Simulation summary

Compound & Space group & System & Functional & Mean density of states in a window of roughly ±0.4 eV centred on EF [states/eV per atom] \\
\hline
Al6TiW & P4/mmm & substitutional hafnium on the titanium site, site fraction 1/4 & PBE & 0.358 \\